Ge2Bi5 (Imma) | r²SCAN+rVV10 | net moment 0.00 μB/atom